Simulation summary

Compound & Space group & Case & Functional & Remark & Result \\
\hline
Rh2CoAl & - & (11-20) film, about 8 Å thick & WC & - & density of states within about 0.2 eV of the Fermi level 1.228 states/eV per atom; spin polarisation near the Fermi level -14.45 %; largest spin moment on one atom 1.500 μB \\
AlNbCN & P3m1 & hafnium atom occupying a niobium lattice site (next to 1 C and 4 N), 1 in 12 & PBEsol & - & density of states within about 0.4 eV of the Fermi level 0.184 states/eV per atom \\
Ta2Nb5 & - & (0001) film, about 13 Å thick ({111} on the underlying cubic axes), with V for the outermost Ta & HSE06 & - & calculated band gap 0.00 eV \\
RhPt$_4$ & I4/m & (110) surface, 13.1 Å film & SOGGA & - & density of states within about 0.2 eV of the Fermi level 1.830 states/eV per atom \\
UMn4P2 & P42/mnm & - & r2SCAN & - & density of states within about 0.4 eV of the Fermi level 1.343 states/eV per atom \\
WMn$_2$Ga & Fm-3m & - & r2SCAN & - & density of states within about 0.2 eV of the Fermi level 0.399 states/eV per atom; mean Fermi velocity 3.788 10⁵ m/s; spin polarisation near the Fermi level -12.86 %; largest spin moment on one atom 3.322 μB \\
KCuSe & P63/mmc & P substituting for Se, 1 in 8 & r2SCAN+D4 & - & substitution energy 1.32 eV \\
KGaSe$_2$ & C2/c & sulfur atom occupying a selenium lattice site, 1 in 16 & HSE06 & - & lattice constant a 8.579 Å; lattice constant b 10.81 Å; lattice constant c 6.296 Å; mean distance from the doped site to its 2 nearest neighbours 2.300 Å; change in volume per atom -0.575 % \\
NbTeS & P2/m & - & HSE06+D3(BJ) & - & density of states within about 0.4 eV of the Fermi level 0.385 states/eV per atom \\
ScZn$_2$ & P-62m & titanium atom occupying a scandium lattice site, 1 in 9 & PBEsol & - & substitution energy 0.65 eV \\
Nb$_5$Al & C2/m & tin atom occupying an aluminum lattice site, 1 in 4 & mBEEF & doubtful: it includes the strain energy of another functional's geometry & substitution energy -0.06 eV \\
La$_2$Lu$_2$Te$_2$SeS & P2/m & - & r2SCAN & - & transverse speed of sound in a polycrystal 2.028 km/s; elastic Debye temperature 223.6 K \\